Crystal, Symmetry, System, Method, Remark, net spin magnetisation per cell [μ_B], Maximum local spin moment [μ_B]
baddeleyite-type TiO₂, -, "substitutional In on the Ti site, 1 out of 8", DFT (r2SCAN), -, 0.975, 0.152
tetragonal Al₄InSb₅, "I4̄m2, tetragonal", "neutral Sb-site vacancy (site 3 of 3), calculated in a cell of 30 atoms", DFT (PBEsol), doubtful, 0.499, 0.058